formula  symmetry  system  theory  remark  result
amorphous Al2O3 with 7.2 OH per nm²  -  reaction HCOOH → O2CH* + H* (by O-H scission), 1.11 nm² cell  ωB97M-V//r2SCAN+rVV10  r2SCAN+rVV10 missed its lab check on barriers; includes a surface proton's move; one patch of a glass that a learned potential made; the slab has a lower form  activation energy from the adsorbed state 0.25 eV
clean AlN(10-10) surface  -  surface N atom (bonded to 3 Al, and to C of the adsorbate; 0.2 Å above the adsorbate-free surface's top heavy atom) beside intact adsorbed acetylacetone (enol), coverage 1.08 per nm²  r2SCAN on r2SCAN+rVV10 geometries  at best metastable, as a reacted form is lower  ground-state Bader charge of N -1.88 e; Bader charge of N with the core hole (hole charge included) -1.51 e
pristine W(110)  -  surface W atom (bonded to 10 W, and to N of the adsorbate; level with the adsorbate-free surface's top heavy atom; one of 4 alike) beside reacted NO (split into N (on W) and O (on W)), coverage 0.88 per nm²  r2SCAN ΔSCF on r2SCAN+rVV10 geometries  its lab check passed, but had no case like this; other products may be lower  W 4f7/2 core-level binding energy (CLBE, Fermi-level reference, aligned to one measured peak) 31.43 eV; tungsten 4f7/2 core-electron binding energy shift (ΔCEBE) from the same level in the substrate 0.04 eV; initial-state contribution to the W 4f7/2 core-level shift relative to the substrate peak 0.07 eV; relaxation contribution to the W 4f7/2 chemical shift with respect to the substrate peak -0.03 eV
Si2N2O  Cmc21  interstitial H, net spin 1 μB at charge 0 and 0 μB at charge -1  r2SCAN meta-GGA  one charge is never the lowest (negative U); such energies were too low in their lab check  vertical PL energy, conduction band electron captured by the defect at q = 0 0.62 eV; vertical photoionization energy for electron emission from charge state -1 5.10 eV; classical (Franck-Condon) emission energy for radiative hole capture at charge -1 0.53 eV; vertical absorption energy for exciting a valence band electron to the defect at charge 0 5.01 eV
[AuCl(H2O)] dissolved in water  -  linear, singlet  ωB97M-V/SMD//B3LYP-D4 with 12 explicit outer waters  -  total intrinsic atomic orbital (IAO) charge on the outer waters 0.12 e
charge-compensated Al/Ce co-doped polar orthorhombic Hf0.5Zr0.5O2 (Pca2_1) with Al on 12.5% and Ce on 6.25% of cation sites and vacancies on 3.12% of O sites  -  stress-free, one quasi-random Hf13Zr13Al4Ce2O62 cell, single domain, axis 1 the long one and 3 along the polarization as counted from fluorite  DFT (PBEsol)  not checked against measurements  thin-film piezoelectric coefficient d33,f along c, substrate-clamped -6.31 pm/V
(0001)-oriented hexagonal La2O3 with a hydroxylated surface carrying 10.0 OH sites per nm²  -  S atom (in C2H5S; bonded to C, and to La of the surface; accepting 4 H bonds from O) of reacted EtSH (split into C2H5S (on La) and H (on O)), coverage 0.83 per nm²  r2SCAN on r2SCAN+rVV10 geometries  one of several forms of this termination; the surface is metastable, as it has a lower form; other products may be lower; a little less sure, as it converged slowly  Bader charge of S with the core hole (hole charge included) -0.34 e; Bader electron gain ΔN of the adsorbate in response to core ionization (overestimates the transferred charge) 0.23
monoclinic (P21/c) ZrO2 with Mg on 3.12% of the cation sites and Nb on 6.25% of the cation sites  -  stress-free, one quasi-random Zr29Nb2MgO64 cell  HSE06 hybrid DFT  -  mean static dielectric constant at fixed strain 20.2; smallest principal component of the clamped static dielectric tensor 16.7; intermediate principal static κ at fixed strain 21.1; highest principal static relative permittivity at constant strain 22.8
Si(100)-(2×1) with Cl-Si-Si-Cl surface dimers (one Cl per dimer atom)  -  reaction BuSH → SBu* + H* (by S-H scission, opening one of the surface's Si-Si bonds; BuSH = butanethiol), 1.18 nm² cell  r2SCAN+rVV10  -  H–Si separation at the saddle point for the bond that forms 1.89 angstrom; S–Si separation at the saddle point for the bond that forms 2.27 angstrom; S–H separation at the saddle point for the bond that breaks 1.49 angstrom; Si-Si distance at the transition state, for a bond that the reaction breaks 3.08 angstrom; lower limit on the imaginary-mode wavenumber at the TS 710 1/cm
polar Pca2₁ phase of ZrO2 with 3.12 cat.% Al and F on 1.56% of anion sites  -  stress-free, one quasi-random Zr31AlO63F cell  r2SCAN+rVV10  not checked against measurements  one third of the trace of the optical dielectric tensor 4.97
the aqueous cleavage of the Ge-Si bond of GeH(SiH3)F-SiH3 (a cluster model of SiGe) by F⁻  -  3 further explicit waters, etchant at 1 mol/L, associative path  ωB97M-V/SMD//B3LYP-D4  this method missed its lab check  ΔEel(separated reactants → reactant complex) -36.3 kJ/mol; electronic energy of TS1 (Ge–F bond formation) relative to the isolated reactants -32.7 kJ/mol; electronic energy of adduct IM1 with respect to the separated reactants -54.2 kJ/mol; Eel(INT2, bond cleaved, new group on the center) − Eel(separated reactants) 71.9 kJ/mol; ΔE(TS3, H transfer) relative to isolated reactants 87.3 kJ/mol; electronic energy of the product complex relative to the isolated reactants -64.5 kJ/mol
SiCl3F adsorbed on tetragonal MoSi2(110) with mixed Mo/Si termination  -  -  rev-vdW-DF2  this method missed its lab check  adsorption energy, with more negative values meaning stronger binding -1.79 eV; ΔE_form (ref. HF(g), SiH4(g), HCl(g), H2(g)) -5.43 eV
β-Si3N4(0001) with 6.0 OH and 6.0 NH per nm²  -  ordered monolayer of the silanetriol C8H20O3Si (O-H* + R-Si(OH)3 → O-Si(OH)2R* + H2O, R = octyl)  rev-vdW-DF2  not checked against measurements; the silanes aren't cross-linked; a small difference, which magnifies errors  energy change per molecule added on taking the packing density from 2.00 to 4.00 per nm² (negative if energy is released) -0.7 eV
InGaZnO4 (amorphous, low density, 5.24 g/cm³)  -  Ga atom (bonded to 4 O; 3.81 Å from the defect) at an O vacancy (charge +2; the missing O was bonded to 1 In, 1 Ga and 1 Zn; nearest metals In at 1.8 Å, Zn at 2.1 Å, Ga at 2.5 Å, Zn at 2.8 Å and Zn at 3.1 Å)  LAK on r2SCAN geometries  such values missed their lab check; a learned potential made the glass; includes a lasting rearrangement of the glass  ⁷¹Ga C_Q 22.6 MHz
VRh  P4/mmm  r2SCAN structure  r2SCAN + Boltzmann transport with a constant mean free path  this method missed its lab check; the lattice has imaginary phonons at 295 K in one or more functionals  295 K Hall concentration (unsigned, from the mean Hall coefficient) 8.42 ×10²² cm⁻³; Hall mobility per nm of mean free path at 295 K 1.42 cm²/Vs
COS adsorbed on bare Ru(0001)  -  coverage 0.99 per nm², intact  rev-vdW-DF2  at best metastable, as a reacted form is lower in r2SCAN+rVV10  shortest interfacial S-Ru bond, adsorbate S to substrate Ru 2.41 angstrom
Al(CH3CH(CH2)CH3)2Cl/Al3Ta(110) (Al-terminated)  -  -  detailed balance with unit sticking on r2SCAN+rVV10//rev-vdW-DF2  the same calculation in rev-vdW-DF2 missed its lab check on binding energies; a pose with a barely broken bond is lower; some starts fell apart, so it may be short-lived  log10(kd/s⁻¹) for desorption at 200 °C -0.9; log10(kd/s⁻¹) for desorption at 300 °C 2.5; log10(kd/s⁻¹) for desorption at 400 °C 4.9
tetragonal (P42/nmc) ZrO2  -  clamped to the polar phase's (111) plane at 0% biaxial strain, in its own lowest orientation  HSE06 on r2SCAN+rVV10 geometries  the same calculation in r2SCAN+rVV10 missed its lab check  energy relative to the polar orthorhombic Pca2_1 film 32.5 meV per formula unit
Se-doped InAs (F-43m, 6.25% of As sites substituted, 1.1×10²¹ cm⁻³)  -  periodic array of neutral dopants, at the undoped r2SCAN+rVV10 lattice, no spin-orbit coupling  TASK on r2SCAN geometries  the same calculation in HSE06 missed its lab check; the sampled k-points may miss some valleys  absorption-edge upshift ΔE (undoped host + jellium, same electron concentration n) 1.499 eV; electron optical effective mass (undoped host, same electron concentration, jellium background) 0.272 m₀; unscreened ħω_p (undoped host, same electron count, jellium background) 2.38 eV
Rh-on-Rh(111) thermal ALD (Rh(EtCp)(CO)2 → O2 → NH3)  -  doses: 10 Pa for 2 s then 100 Pa for 10 s then 100 Pa for 10 s, with 5 s purges  a mean-field microkinetic model on rev-vdW-DF2 (worse than guessing on published processes)  this model missed its lab check; the model has no sink for the precursor's carbon, so any that stays limits growth; no sign that the precursor is stable; rests on which adsorbates are assumed to crowd each other; the precursor may go on decomposing, so the real window may end far lower; the film may be impure; by-products leave only because the model's crowding weakens their binding  maximum ALD window temperature in a 50–400 °C scan 400 °C
monoclinic gallium sesquioxide  -  vacancy–C defect pair (V_O–C_O), charge -2, on the O site with 3 Ga at 1.84 to 1.94 Å and the O site with 4 Ga at 1.87 to 2.07 Å, atom: C with 4 Ga at 1.87 to 1.96 Å, part of the defect  HSE06 ΔSCF on r2SCAN geometries  such values missed their lab check  C 1s core-level binding energy shift relative to interstitial C in charge state +4 -12.19 eV
a-Ta2O5 with an OH site density of 4.7 sites/nm²  -  HfCl4 adsorbed on a full inhibitor layer of aniline (bound by aniline + OH* → C6H6N* + H2O; 3.9 per nm²), 1.27 nm² cell  transition-state theory on r2SCAN+rVV10  not checked against measurements; one patch of a glass that a learned potential made; the slab has a lower form; with estimated vibrations  Arrhenius Ea for molecular desorption at 250 °C 0.62 eV; log10 of the pre-exponential factor for molecular desorption in s⁻¹ at 250 °C 17.5; log10 k_des (k_des in s⁻¹) for desorption of the intact molecule at 150 °C 10.0; log10 k_des (k_des in s⁻¹) for desorption of the intact molecule at 250 °C 11.5; log10 k_des (k_des in s⁻¹) for desorption of the intact molecule at 350 °C 12.4
amorphous oxide with a metal composition of In:Ga:Zn = 4:2:3  -  Ga atom (bonded to 4 O; to 5 O without the defect; 2.11 Å from the defect) at an O vacancy (charge +2; the missing O was bonded to 2 In, 1 Ga and 1 Zn; nearest metals Ga at 2.1 Å, In at 2.4 Å, In at 2.5 Å, Zn at 2.7 Å and In at 3.0 Å)  HSE06 on r2SCAN geometries  such values missed their lab check; a learned potential made the glass  ⁷¹Ga C_Q 18.9 MHz
Ta adatom on a free-standing 1T-PtS2 monolayer with a nearest-neighbour S divacancy across the layer, one vacancy in the top and one in the bottom face  -  -  HSE06+rVV10 on r2SCAN+rVV10 geometries  the same calculation in r2SCAN+rVV10 missed its lab check; may not be converged; the empty opening is metastable  energy at the penetration transition state, referenced to the free atom -6.83 eV